Calculated properties

MACE-MPA-0 (machine-learned potential) predicts that Mo4PtNi (space group P2/m, No. 10) has a lowest ω_opt(Γ) (< 0 if imaginary) of 49.11 1/cm.

WC gives Al2CuAgO4 (space group P-6m2, No. 187) a calculated E_g^dir of 1.916 eV.

GAM gives MgTa2B6 (space group P6/mmm) (remark: without LO-TO splitting) an ω_max(Γ) of 1004 1/cm.

HSE06+D3 gives ZnGa2S4 (space group P-3m1, No. 164) (pressurized to 2 GPa) an atomic volume of 19.5 Å³/atom.

AM05 predicts that CoNi2Ga (space group P4/mmm, No. 123) (-1% (001) biaxial strain) has an atomic volume of 10.9 Å³/atom.

LDA predicts that Zr3Se2Te4 (space group P-3m1, No. 164) (-1.5% (0001) biaxial strain) has a calculated E_g of 0.00 eV.

CAM-B3LYP gives C10H10I4N2Zn (space group P21/c) a calculated E_g^dir of 4.850 eV.

r²SCAN+rVV10 predicts that ordered CGe0.5Si0.5 (space group R3m, No. 160) (-3% (0001) biaxial strain) has a lattice strain perpendicular to the (0001) planes of 0.369 %.